Calculated properties

At the transition-state theory on r2SCAN+rVV10 level, SiCl4 adsorbed on dried amorphous SiO2, with strained, exposed Si and 1.4 free OH per nm² (1.45 nm² cell, gas at 10 Pa) (remark: not checked against measurements; one patch of a glass that a learned potential made; the slab has a lower form) shows a log10 of the equilibrium fractional coverage by the intact molecule, ignoring reactions (250 °C) of -7.3.
At the transition-state theory on HSE06-D3(BJ)//r2SCAN+rVV10 level, tricarbonyl(trimethylenemethane)ruthenium adsorbed on a full inhibitor layer of benzenethiol (bound by PhSH + NH2* → C6H5S* + NH3; 3.4 per nm²), less one molecule per cell, on a-Si₃N₄ surface bearing 4.3 NH₂ groups and 4.3 NH groups per nm² (1.16 nm² cell, gas at 10 Pa) (remark: not checked against measurements; one patch of a glass that a learned potential made; the slab has a lower form; with estimated vibrations) shows a log10 of the equilibrium fractional coverage by the intact molecule, ignoring reactions (250 °C) of -8.9.
According to transition-state theory on r2SCAN+rVV10, phenylphosphonic acid adsorbed on bare W(110) (1.13 nm² cell, gas at 10 Pa) has a log10 of the equilibrium fractional coverage by the intact molecule, ignoring reactions (250 °C) of 0.0.
According to transition-state theory on optB88-vdW//r2SCAN+rVV10, HfCl4 adsorbed on a full inhibitor layer of ethanethiol (bound by EtSH → C2H5S* + ½ H2; 6.3 per nm²), less one molecule per cell, on bare Ru(0001) (1.57 nm² cell, gas at 10 Pa) (remark: not checked against measurements; with estimated vibrations) has a log10 of the equilibrium fractional coverage by the intact molecule, ignoring reactions (250 °C) of -9.9.